Simulation summary

hybrid DFT (HSE06) gives H interstitial defect in a low-density amorphous InGaZnO$_4$ network (5.53 g cm⁻³) (168-atom supercell, sample 6, E$_F$ at the CBM, referenced to ½H$_2$) (remark: a learned potential made the glass; the activation energy is too high, to judge by measurements) a formation plus migration energy for long-range diffusion, from the lowest-energy site, charge state +1 of 0.50 eV. HSE06 (relaxed in HSE06) gives V_O in amorphous Ga-Zn-O (Ga:Zn = 1:5 at. ratio) (150-atom supercell, sample 4, E$_F$ at the CBM, referenced to ½O$_2$) (remark: a learned potential made the glass; not checked against measurements) a formation plus migration energy for long-range diffusion, from the lowest-energy site, charge state +2 of 4.65 eV. HSE06 (relaxed in HSE06) predicts that interstitial hydrogen in amorphous indium gallium oxide (In:Ga = 1:5) (180-atom supercell, sample 2, E$_F$ at the CBM, referenced to ½H$_2$) (remark: a learned potential made the glass; the activation energy is too high, to judge by measurements) has a formation plus migration energy for long-range diffusion, from the lowest-energy site, charge state +1 of 0.91 eV. hybrid DFT (HSE06) gives V_O in amorphous In-Ga-O (In:Ga = 3:1 at. ratio) (180-atom supercell, sample 8, E$_F$ at the CBM, referenced to ½O$_2$) (remark: a learned potential made the glass; not checked against measurements; corrected for the glass's own relaxation) a formation plus migration energy for long-range diffusion, from the lowest-energy site, charge state +2 of 2.72 eV. DFT (r2SCAN) gives O-site vacancy in amorphous quaternary In–Ga–Zn–O, In:Ga:Zn = 2:1:2 (mean over samples, E$_F$ = E$_c$, versus ½O$_2$) (remark: a learned potential made the glass; not checked against measurements) a formation plus migration energy for long-range diffusion, from the lowest-energy site, charge state +2 of 2.94 eV. HISS gives V_O in amorphous In-Zn-O (In:Zn = 1:5 at. ratio) (150-atom supercell, sample 3, E$_F$ at the CBM, referenced to ½O$_2$) (remark: a learned potential made the glass; not checked against measurements; the highest saddle's energy is only estimated; corrected for the glass's own relaxation; a lower path may be missing) a formation plus migration energy for long-range diffusion, from the lowest-energy site, charge state +2 of 4.27 eV. hybrid DFT (HSE06) predicts that an O vacancy in amorphous In-Ga oxide (In:Ga = 1:2) (180-atom sample no. 4, Fermi level at the conduction band minimum, against ½O2) (remark: a learned potential made the glass; not checked against measurements; corrected for the glass's own relaxation) has a formation plus migration energy for long-range diffusion, from the lowest-energy site, charge state +2 of 3.72 eV. hybrid DFT (HSE06) gives interstitial hydrogen in amorphous indium zinc oxide (In:Zn = 5:1) (mean over samples, E$_F$ = E$_c$, versus ½H$_2$) (remark: a learned potential made the glass; the activation energy is too high, to judge by measurements) a formation plus migration energy for long-range diffusion, from the lowest-energy site, charge state +1 of -0.35 eV. HSE06 (relaxed in HSE06) gives interstitial H in a non-crystalline In-Ga-Zn mixed oxide (In:Ga:Zn = 1:3:6 by moles of metal) (154-atom supercell, sample 7, E$_F$ at the CBM, referenced to ½H$_2$) (remark: a learned potential made the glass; the activation energy is too high, to judge by measurements) a formation plus migration energy for long-range diffusion, from the lowest-energy site, charge state +1 of 0.65 eV. HISS predicts that an O vacancy in amorphous In-Ga-Zn oxide (In:Ga:Zn = 1:1:2) (162-atom sample no. 7, Fermi level at the conduction band minimum, against ½O2) (remark: a learned potential made the glass; not checked against measurements; corrected for the glass's own relaxation) has a formation plus migration energy for long-range diffusion, from the lowest-energy site, charge state +2 of 4.85 eV. DD-PBE0 predicts that V_O in amorphous In-Ga-O (In:Ga = 2:1 at. ratio) (180-atom supercell, sample 5, E$_F$ at the CBM, referenced to ½O$_2$) (remark: a learned potential made the glass; not checked against measurements; corrected for the glass's own relaxation) has a formation plus migration energy for long-range diffusion, from the lowest-energy site, charge state +2 of 2.84 eV. HSE06 (relaxed in HSE06) gives H_i in a-Ga$_2$O$_3$ (180-atom supercell, sample 2, E$_F$ at the CBM, referenced to ½H$_2$) (remark: a learned potential made the glass; the activation energy is too high, to judge by measurements) a formation plus migration energy for long-range diffusion, from the lowest-energy site, charge state +1 of 1.21 eV. DD-PBE0 predicts that O-site vacancy in amorphous quaternary In–Ga–Zn–O, In:Ga:Zn = 2:1:1 (171-atom supercell, sample 5, E$_F$ at the CBM, referenced to ½O$_2$) (remark: a learned potential made the glass; not checked against measurements) has a formation plus migration energy for long-range diffusion, from the lowest-energy site, charge state +2 of 4.12 eV. DFT (r2SCAN) predicts that V_O in amorphous In-Ga-O (In:Ga = 1:1 at. ratio) (180-atom supercell, sample 1, E$_F$ at the CBM, referenced to ½O$_2$) (remark: a learned potential made the glass; not checked against measurements) has a formation plus migration energy for long-range diffusion, from the lowest-energy site, charge state +2 of 2.94 eV. DFT (r2SCAN) gives interstitial H in a non-crystalline In-Ga-Zn mixed oxide (In:Ga:Zn = 1:2:1 by moles of metal) (171-atom supercell, sample 1, E$_F$ at the CBM, referenced to ½H$_2$) (remark: a learned potential made the glass; the activation energy is too high, to judge by measurements) a formation plus migration energy for long-range diffusion, from the lowest-energy site, charge state +1 of 0.38 eV. DFT (r2SCAN) gives V_O in amorphous In-Zn-O (In:Zn = 1:1 at. ratio) (162-atom supercell, sample 6, E$_F$ at the CBM, referenced to ½O$_2$) (remark: a learned potential made the glass; not checked against measurements) a formation plus migration energy for long-range diffusion, from the lowest-energy site, charge state +2 of 2.82 eV. HSE06 (relaxed in HSE06) predicts that O-site vacancy in amorphous quaternary In–Ga–Zn–O, In:Ga:Zn = 1:1:4 (156-atom supercell, sample 4, E$_F$ at the CBM, referenced to ½O$_2$) (remark: a learned potential made the glass; not checked against measurements; the highest saddle's energy is only estimated) has a formation plus migration energy for long-range diffusion, from the lowest-energy site, charge state +2 of 3.98 eV. HSE06 (relaxed in HSE06) gives interstitial H in a non-crystalline In-Ga-Zn mixed oxide (In:Ga:Zn = 2:3:1 by moles of metal) (174-atom supercell, sample 3, E$_F$ at the CBM, referenced to ½H$_2$) (remark: a learned potential made the glass; the activation energy is too high, to judge by measurements) a formation plus migration energy for long-range diffusion, from the lowest-energy site, charge state +1 of 0.59 eV. HSE06 (relaxed in HSE06) predicts that V_O in amorphous Ga-Zn-O (Ga:Zn = 1:2 at. ratio) (156-atom supercell, sample 7, E$_F$ at the CBM, referenced to ½O$_2$) (remark: a learned potential made the glass; not checked against measurements; corrected for the glass's own relaxation) has a formation plus migration energy for long-range diffusion, from the lowest-energy site, charge state +2 of 4.60 eV. HSE06 (relaxed in HSE06) gives interstitial H in a non-crystalline In-Sn-Zn mixed oxide (In:Sn:Zn = 3:1:2 by moles of metal) (145-atom supercell, sample 4, E$_F$ at the CBM, referenced to ½H$_2$) (remark: a learned potential made the glass; the activation energy is too high, to judge by measurements) a formation plus migration energy for long-range diffusion, from the lowest-energy site, charge state +1 of -0.03 eV. DD-PBE0 gives interstitial H in amorphous In-Ga-Zn oxide (In:Ga:Zn = 3:2:1) (174-atom sample no. 5, Fermi level at the conduction band minimum, against ½H2) (remark: a learned potential made the glass; the activation energy is too high, to judge by measurements) a formation plus migration energy for long-range diffusion, from the lowest-energy site, charge state +1 of 0.50 eV. hybrid DFT (HSE06) predicts that interstitial H in a non-crystalline In-Ga-Zn mixed oxide (In:Ga:Zn = 4:2:3 by moles of metal) (168-atom supercell, sample 5, E$_F$ at the CBM, referenced to ½H$_2$) (remark: a learned potential made the glass; the activation energy is too high, to judge by measurements; the highest saddle's energy is only estimated) has a formation plus migration energy for long-range diffusion, from the lowest-energy site, charge state +1 of 0.22 eV. hybrid DFT (HSE06) predicts that interstitial H in a non-crystalline In-Ga-Zn mixed oxide (In:Ga:Zn = 3:1:2 by moles of metal) (168-atom supercell, sample 6, E$_F$ at the CBM, referenced to ½H$_2$) (remark: a learned potential made the glass; the activation energy is too high, to judge by measurements; the highest saddle's energy is only estimated; corrected for the glass's own relaxation) has a formation plus migration energy for long-range diffusion, from the lowest-energy site, charge state +1 of -0.02 eV. HSE06 (relaxed in HSE06) gives an O vacancy in amorphous In-Ga-Zn oxide (In:Ga:Zn = 5:1:3) (168-atom sample no. 3, Fermi level at the conduction band minimum, against ½O2) (remark: a learned potential made the glass; not checked against measurements) a formation plus migration energy for long-range diffusion, from the lowest-energy site, charge state +2 of 3.09 eV. HSE06 (relaxed in HSE06) gives interstitial H in amorphous In-Ga-Zn oxide (In:Ga:Zn = 1:4:1) (174-atom sample no. 8, Fermi level at the conduction band minimum, against ½H2) (remark: a learned potential made the glass; the activation energy is too high, to judge by measurements) a formation plus migration energy for long-range diffusion, from the lowest-energy site, charge state +1 of 0.92 eV. DD-PBE0 predicts that V_O in amorphous Ga-Zn-O (Ga:Zn = 2:1 at. ratio) (168-atom supercell, sample 7, E$_F$ at the CBM, referenced to ½O$_2$) (remark: a learned potential made the glass; not checked against measurements; corrected for the glass's own relaxation) has a formation plus migration energy for long-range diffusion, from the lowest-energy site, charge state +2 of 5.91 eV. DD-PBE0 predicts that O-site vacancy in amorphous quaternary In–Ga–Zn–O, In:Ga:Zn = 2:1:3 (162-atom supercell, sample 7, E$_F$ at the CBM, referenced to ½O$_2$) (remark: a learned potential made the glass; not checked against measurements) has a formation plus migration energy for long-range diffusion, from the lowest-energy site, charge state +2 of 4.36 eV. HSE06 (relaxed in HSE06) gives O-site vacancy in amorphous quaternary In–Ga–Zn–O, In:Ga:Zn = 3:1:1 (168-atom supercell, sample 2, E$_F$ at the CBM, referenced to ½O$_2$) (remark: a learned potential made the glass; not checked against measurements) a formation plus migration energy for long-range diffusion, from the lowest-energy site, charge state +2 of 2.69 eV. HSE06 (relaxed in HSE06) gives V_O in amorphous In-Zn-O (In:Zn = 2:1 at. ratio) (168-atom supercell, sample 3, E$_F$ at the CBM, referenced to ½O$_2$) (remark: a learned potential made the glass; not checked against measurements; corrected for the glass's own relaxation; a lower path may be missing) a formation plus migration energy for long-range diffusion, from the lowest-energy site, charge state +2 of 2.45 eV. hybrid DFT (HSE06) predicts that interstitial H in amorphous In-Ga-Zn oxide (In:Ga:Zn = 4:1:1) (174-atom sample no. 4, Fermi level at the conduction band minimum, against ½H2) (remark: a learned potential made the glass; the activation energy is too high, to judge by measurements) has a formation plus migration energy for long-range diffusion, from the lowest-energy site, charge state +1 of -0.10 eV. DD-PBE0 gives interstitial hydrogen in amorphous indium zinc oxide (In:Zn = 1:3) (mean over samples, E$_F$ = E$_c$, versus ½H$_2$) (remark: a learned potential made the glass; the activation energy is too high, to judge by measurements) a formation plus migration energy for long-range diffusion, from the lowest-energy site, charge state +1 of 0.36 eV.